r²SCAN on HSE06 geometries predicts that a pair made of Sr at the Hf position and Ta at the Hf position (SrHf–TaHf) in baddeleyite-type hafnium oxide (charge -2, spin 1/2, about C1 symmetry, nucleus: O with 1 Ta at 2.04 Å and 2 Hf at 2.06 to 2.12 Å, 2.04 Å from the atom with the most spin) has a net unpaired spin inside the atomic Voronoi polyhedron of 0.037 electrons.